Computed values

Compound	Case	Method	Remark	Electronic energy change of the reaction, ΔE [eV]	Free energy change of the reaction at 200 °C, 1 bar of each gas [eV]	Free energy change of the reaction at 300 °C, 1 bar of each gas [eV]	Free energy change of the reaction at 400 °C, 1 bar of each gas [eV]
reaction 2 Ru(acac)2(CO)2(g) + 9 SiH2Cl2(g) → Ru2Si3(s) + 6 SiCl2(g) + 6 C2H2(g) + 12 CO(g) + 14 H2(g) + 6 HCl(g)	acac: acetylacetonate	optB88-vdW//rev-vdW-DF2	this method missed its lab check, putting depositions too far uphill	40.78	14.58	9.90	5.21
reaction Ir(MeCp)(cod)(g) + 4/11 (CH3)3CNH2(g) → Ir(s) + 1.886 cod(g) + 4/11 HCN(g)	cod: 1,5-cyclooctadiene	RPBE//rev-vdW-DF2	this method missed its lab check, putting depositions too far uphill	0.64	-0.12	-0.28	-0.43
the reaction WF6(g) + 7/2 SiH4(g) → WSi2(s) + 3/2 SiF4(g) + 7 H2(g)	-	rev-vdW-DF2	this method missed its lab check, putting depositions too far uphill	-6.32	-8.39	-8.78	-9.19
the reaction 1/2 [CoCl2]2(g) + 3/2 Si2H6(g) → CoSi2(s) + SiCl2(g) + 9/2 H2(g)	-	r2SCAN+rVV10//rev-vdW-DF2	this method missed its lab check, putting depositions too far uphill	-1.92	-3.73	-4.07	-4.40
reaction 10/3 NbSi2(s) + NbCp(CO)4(g) → 2 SiO2(s) + 13/3 NbC(s) + 14/3 SiC(s) + 5/2 H2(g)	-	optB88-vdW//rev-vdW-DF2	this method missed its lab check, putting depositions too far uphill	-15.47	-15.78	-15.72	-15.66
reaction Ru(CH2CHCH2)2(cod)(g) + 3 CH3CH(CH3)OH(g) → Ru(s) + 3 CH3C(CH3)O(g) + 14/3 CH3CHCH2(g)	cod: 1,5-cyclooctadiene	rev-vdW-DF2	this method missed its lab check, putting depositions too far uphill	0.82	-3.51	-4.32	-5.13
the reaction 1/2 [NiCl2]2(g) + 5/2 SiH3N(CH3)2(g) → NiSi2(s) + 1/2 SiCl4(g) + 5/2 HN(CH3)2(g) + 5/2 H2(g)	-	optB88-vdW//rev-vdW-DF2	this method missed its lab check, putting depositions too far uphill	-2.74	-3.70	-3.92	-4.13
reaction Ir(EtCp)(cod)(g) + AlCl3(g) + 6 H2(g) → IrAl(s) + 15/2 C2H4(g) + 3 HCl(g)	cod: 1,5-cyclooctadiene	rev-vdW-DF2	this method missed its lab check, putting depositions too far uphill	3.42	0.78	0.16	-0.44
the reaction NbCl5(g) + 13/4 SiH3N(CH3)2(g) → NbSi2(s) + 5/4 SiCl4(g) + 13/4 CH3NCH2(g) + 13/2 H2(g)	-	r2SCAN+rVV10//rev-vdW-DF2	this method missed its lab check, putting depositions too far uphill	2.86	-1.63	-2.40	-3.18
the reaction 2 Ni(Me-amd)2(g) + SiH3Cl(g) → Ni2Si(s) + 3 HMe-amd(g) + CH3NCCH2(g) + HCN(g) + H2(g) + HCl(g)	HMe-amd: N,N'-dimethylacetamidine, Me-amd: N,N'-dimethylacetamidinate	RPBE//rev-vdW-DF2	this method missed its lab check, putting depositions too far uphill	-0.52	-3.51	-4.09	-4.67
reaction RuH2(PF3)4(g) + 3 [AlH(CH3)2]2(g) → RuAl6(s) + 4 PF3(g) + 4 H2(g) + 12 CH3(g)	-	r2SCAN+rVV10//rev-vdW-DF2	this method missed its lab check, putting depositions too far uphill	22.45	10.44	8.26	6.10
reaction MoO2I2(g) + 3/2 Si2H6(g) → Mo(s) + SiI2(g) + 2 SiO(g) + 9/2 H2(g)	-	optB88-vdW//rev-vdW-DF2	this method missed its lab check, putting depositions too far uphill	3.04	-0.16	-0.77	-1.38
reaction 2 TaI5(g) + 11 Al(CH3)3(g) → Ta2Al(s) + 10 Al(CH3)2I(g) + 13 CH3(g)	-	r2SCAN+rVV10//rev-vdW-DF2	this method missed its lab check, putting depositions too far uphill	16.09	8.10	6.65	5.23
reaction 3 Ir(s) + SiH4(g) → Ir3Si(s) + 2 H2(g)	-	RPBE//rev-vdW-DF2	not checked against measurements	-1.46	-1.98	-2.08	-2.18
reaction 15 CoSi2(s) + Co(EtCp)2(g) → 16 CoSi(s) + 14 SiC(s) + 9 H2(g)	-	RPBE//rev-vdW-DF2	this method missed its lab check, putting depositions too far uphill	-2.45	-7.74	-8.45	-9.15
reaction TaCp(CO)4(g) + 5/2 SiH2Cl2(g) → TaSi2(s) + 1/2 SiCl2(g) + 5/2 C2H2(g) + 4 CO(g) + 1/2 H2(g) + 4 HCl(g)	-	rev-vdW-DF2	this method missed its lab check, putting depositions too far uphill	11.37	5.36	4.23	3.09
reaction 2 MoOCl4(g) + 7 SiH2Cl2(g) → MoSi2(s) + MoO2Cl2(g) + 5 SiCl4(g) + 7 H2(g)	-	RPBE//rev-vdW-DF2	this method missed its lab check, putting depositions too far uphill	-4.56	-6.13	-6.39	-6.67
reaction RhF6(g) + B2H6(g) → Rh(s) + 2 BF3(g) + 3 H2(g)	-	RPBE//rev-vdW-DF2	this method missed its lab check, putting depositions too far uphill	-13.01	-15.07	-15.44	-15.81
reaction 1/2 [CoCl2]2(g) + H2(g) → Co(s) + 2 HCl(g)	-	rev-vdW-DF2	this method missed its lab check, putting depositions too far uphill	-0.72	-0.91	-0.95	-0.99
the reaction Ru(EtCp)2(g) + SiH3N(CH3)2(g) → RuSi(s) + 2 cyclo[C(CHCH3)CHCHCHCH](g) + CH3NCH2(g) + 3 H2(g)	-	rev-vdW-DF2	this method missed its lab check, putting depositions too far uphill	2.53	-0.78	-1.35	-1.93
reaction TiCl4(g) + 9/2 SiH3Cl(g) → TiSi(s) + 3/2 SiHCl3(g) + 2 SiCl2(g) + 6 H2(g)	-	rev-vdW-DF2	this method missed its lab check, putting depositions too far uphill	2.42	0.05	-0.39	-0.84
reaction 5 PtSi(s) + Pt(acac)2(g) → 3 Pt2Si(s) + 2 SiO2(s) + 13/2 C(s) + 7/2 CH4(g)	acac: acetylacetonate	rev-vdW-DF2	this method missed its lab check, putting depositions too far uphill	-13.15	-14.18	-14.36	-14.52
reaction Ti(N(CH3)2)2Cl2(g) + 7 AlH3(N(CH3)3)(g) → Al3Ti(s) + 2 AlH2(N(CH3)2)(g) + 2 AlH2Cl(g) + 7 N(CH3)3(g) + 13/2 H2(g)	-	optB88-vdW//rev-vdW-DF2	this method missed its lab check, putting depositions too far uphill	3.75	-2.57	-3.77	-4.96
reaction Ni(CH2CHCH2)2(g) → Ni(s) + 3 C2H2(g) + 2 H2(g)	-	RPBE//rev-vdW-DF2	this method missed its lab check, putting depositions too far uphill	5.85	2.51	1.94	1.36
reaction W(s) + WCl6(g) → 2 WCl3(s)	-	r2SCAN+rVV10//rev-vdW-DF2	this method missed its lab check, putting depositions too far uphill	-1.44	-0.48	-0.29	-0.11
the reaction TiCpCl3(g) + 3 Al(CH3)3(g) + 9/2 H2(g) → TiAl(s) + AlCp(g) + AlCl3(g) + 9 CH4(g)	-	r2SCAN+rVV10//rev-vdW-DF2	this method missed its lab check, putting depositions too far uphill	-4.40	-4.46	-4.61	-4.73
reaction 5/6 TaSi2(s) + Ta(CH3)3Cl2(g) → 7/6 SiC(s) + 11/6 TaC(s) + 1/2 SiCl4(g) + 9/2 H2(g)	-	optB88-vdW//rev-vdW-DF2	this method missed its lab check, putting depositions too far uphill	-1.38	-4.00	-4.37	-4.75
reaction Rh(acac)(CO)2(g) + AlI3(g) + 1/2 H2(g) → RhAl(s) + CH3CCC(CH3)O(g) + 2 CO(g) + 3/2 I2(g) + H2O(g)	acac: acetylacetonate	optB88-vdW//rev-vdW-DF2	this method missed its lab check, putting depositions too far uphill	3.99	1.65	1.19	0.73
reaction 55/14 Ni2Si(s) + NiCl2(g) → 2/7 Ni31Si12(s) + 1/2 SiCl4(g)	-	r2SCAN+rVV10//rev-vdW-DF2	this method missed its lab check, putting depositions too far uphill	-2.12	-1.62	-1.51	-1.41
reaction 2 Co(acac)3(g) + 9 Al(N(CH3)2)3(g) → Co2Al9(s) + 6 CH3CHCH2(g) + 15 CH3NCH2(g) + 6 C2H4(g) + 12 HCN(g) + 12 CO(g) + 57/2 H2(g)	acac: acetylacetonate	optB88-vdW//rev-vdW-DF2	this method missed its lab check, putting depositions too far uphill	69.03	10.57	0.39	-9.80
reaction 3 Rh(acac)(CO)2(g) + 4 SiH4(g) → Rh3Si4(s) + 3 CH3CCH(g) + 3 CH2CO(g) + 6 CO(g) + 13/2 H2(g) + 3 H2O(g)	acac: acetylacetonate	RPBE//rev-vdW-DF2	this method missed its lab check, putting depositions too far uphill	7.03	-3.81	-5.87	-7.92
reaction Co(EtCp)2(g) + AlH3(N(CH3)3)(g) → CoAl(s) + 3/4 CH2CHCCH(g) + 13/2 C2H4(g) + HCN(g)	-	optB88-vdW//rev-vdW-DF2	this method missed its lab check, putting depositions too far uphill	5.14	-0.16	-1.19	-2.22